DFT results

Formula & Space group & Case & Method & Anisotropic Migdal–Eliashberg critical temperature T_c (r²SCAN, SOC-corrected where applicable) [K] \\
\hline
P₅Sc₄Zr & Immm, No. 71 & - & anisotropic Eliashberg theory in r2SCAN & 0.0 \\
BeCu & P2₁3, No. 198 & spin-orbit: if heavy & anisotropic Eliashberg theory in r2SCAN & 6.4 \\
CoNi₄Si₈Zn₂ & I4̄m2, No. 119 & spin-orbit: if heavy & anisotropic Eliashberg theory in r2SCAN & 0.4 \\
B₄Li₂Mg & R3̄m, No. 166 & spin-orbit: if heavy & anisotropic Eliashberg theory in r2SCAN & 34.8 \\
BeNb₅Zn₂ & I4/mcm, No. 140 & spin-orbit: if heavy & anisotropic Eliashberg theory in r2SCAN & 3.9 \\
NTc₇ & R3̄, No. 148 & spin-orbit: if heavy & anisotropic Eliashberg theory in r2SCAN & 12.9 \\
AgCu₂H₃Pd₄ & I4mm, No. 107 & spin-orbit: if heavy & anisotropic Eliashberg theory in r2SCAN & 5.2 \\
BeRu₂Si & Fm3̄m, No. 225 & spin-orbit: if heavy & anisotropic Eliashberg theory in r2SCAN & 1.2 \\